DFT results

formula	space group	case	method	result
Ca3MnGa3Ge2	P-62m	-	HSE06	N(E) within ~0.2 eV of EF 0.252 states/eV per atom; DOS spin polarization near EF -33.84 %; largest local spin magnetic moment μ_spin 4.308 Bohr magnetons
(100) RhPtNi2 surface	I-4m2	t_film = 3.6 Å	PBEsol+SOC	N(E) within ~0.2 eV of EF 1.796 states/eV per atom; largest local spin magnetic moment μ_spin 0.830 Bohr magnetons; maximum absolute site-resolved orbital moment m_orb 0.082 Bohr magnetons
Ti2In2N	R-3m	(10-11) surface, 8.1 Å film	r²SCAN	N(E) within ~0.2 eV of EF 0.585 states/eV per atom
(001) TbZn3 surface	Pnma	t_film = 4.9 Å	HSE06	N(E) within ~0.2 eV of EF 0.494 states/eV per atom; DOS spin polarization near EF 13.28 %; largest local spin magnetic moment μ_spin 6.282 Bohr magnetons
(110) CrAl surface	Imma	t_film = 3.7 Å	HSE06	N(E) within ~0.2 eV of EF 0.525 states/eV per atom
(10-10) Sc4PdNi3 surface	R-3m	t_film = 5.2 Å	GGA-PBEsol	N(E) within ~0.2 eV of EF 0.748 states/eV per atom
(010) Sc7Co2Se2 surface	Imm2	t_film = 6.9 Å	GGA-PBEsol	N(E) within ~0.2 eV of EF 1.220 states/eV per atom
TiSnSe2Te2	P2/m	-	r²SCAN-L	N(E) within ~0.2 eV of EF 0.357 states/eV per atom
Sc2CuS	Cmcm	-	r²SCAN	N(E) within ~0.2 eV of EF 0.493 states/eV per atom
(100) CaCo2Si2 surface	I4/mmm	t_film = 9.6 Å	r²SCAN	N(E) within ~0.2 eV of EF 0.617 states/eV per atom
(001) Ti3MoIr surface	Cmcm	t_film = 8.8 Å	r²SCAN+SOC	N(E) within ~0.2 eV of EF 0.837 states/eV per atom
(110) Y5Cu4Al surface	P4/mmm	t_film = 9.7 Å	vdW-DF3-opt2	N(E) within ~0.2 eV of EF 0.861 states/eV per atom
(11-20) CaZnGe surface	P6_3/mmc	t_film = 6.4 Å	r²SCAN+SOC	N(E) within ~0.2 eV of EF 0.433 states/eV per atom
(100) Ti2PtSi2 surface	P4/mbm	t_film = 6.2 Å	GGA-PBEsol	N(E) within ~0.2 eV of EF 0.779 states/eV per atom
(010) SrZn2Sn2 surface	P2_1/m	t_film = 9.0 Å	v2-sregTM	N(E) within ~0.2 eV of EF 0.312 states/eV per atom
Y2NO	R-3m	(11-20) surface, 10.2 Å film	r²SCAN+D3(BJ)	N(E) within ~0.2 eV of EF 0.306 states/eV per atom